Calculated properties

[r²SCAN+U] CoCrO3 in R-3: modulus of elasticity in shear = 137 GPa, Young's modulus = 344 GPa
[G0W0 from r²SCAN (with r²SCAN's spin-orbit coupling added)] NaNbN2 in P2/c: calculated minimum direct band gap (G0W0+SOC) = 2.68 eV, calculated energy of the minimum direct gap above Eg in G₀W₀ with SO coupling = 0.40 eV
[r²SCAN+D4] BiMoO4Cl in Pca2_1: bulk modulus = 29 GPa
[r²SCAN+rVV10] Ac4TeSeS4 in P-3m1: net spin moment = 0.00 μB per atom
[HSE06] Cd4Ta2O9 in P-3c1: calculated band gap = 3.88 eV
[r2SCAN] Tb2Ge2O7 in C2/m, (132) slab: E_surf = 1.15 J/m²
[r2SCAN] Na3AlO2(O2) in Imma: ρ = 2.27 g/cm3, decomposition energy (negative if stable) = 235 meV atom⁻¹, cohesive energy of the solid = 4.05 eV/atom
[r2SCAN] full-Heusler Fe2VAl: net spin moment = 0.00 μB per atom
[r2SCAN] ThB2O5 in P2_1/c: calculated band gap = 5.34 eV
[r2SCAN] Rb4V2O7 in P-3m1: modulus of elasticity in shear = 10 GPa, Young's modulus = 25 GPa
[r²SCAN+rVV10] La2Bi4O9 in C2: volume = 16.6 Å³/atom
[r2SCAN] Mg2TaBO6 in Pnma: net spin moment = 0.00 μB per atom
[r2SCAN] YbOs2P2 in P2_1/m: ρ = 11.23 g/cm3, decomposition energy (negative if stable) = 92 meV atom⁻¹, cohesive energy of the solid = 5.71 eV/atom, DOS(EF) = 0.70 per eV per atom
[r²SCAN+rVV10] Mg4ON2 in R3m, (0001) surface (remark: may be polar): E_surf = 1.58 J/m²
[HSE06] Rb3LiMgCl6 in R-3c: calculated band gap = 6.58 eV
[r2SCAN] Zr3AsN3 in P-31m: bulk modulus = 139 GPa
[r2SCAN] Cd5Be2O7 in C2: net spin moment = 0.00 μB per atom
[r2SCAN] Th2N in R-3m: ρ = 11.21 g/cm3, decomposition energy (negative if stable) = 233 meV atom⁻¹, cohesive energy of the solid = 6.48 eV/atom, DOS(EF) = 0.84 per eV per atom
[r2SCAN] FeRhIrGe in I-4m2: net spin moment = 1.02 μB per atom
[r2SCAN] IrGe2 in P2/m: volume = 16.8 Å³/atom
[r2SCAN] Mg2V4B9 in R-3m, (0001) slab: E_surf = 0.56 J/m²
[r2SCAN] Co3Ni2Ga4Ge2 in Immm: net spin moment = 0.23 μB per atom
[r2SCAN] Ba4Au2WO6 in P-3m1: high-frequency relative permittivity = 4.31, lowest Γ-point optical vibrational wavenumber = 17 cm^-1, wavenumber of the highest vibrational mode at the Brillouin zone center with TO–LO splitting = 800 cm^-1
[r2SCAN] Ni7CuSi4 in Pm: modulus of elasticity in shear = 69 GPa, Young's modulus = 187 GPa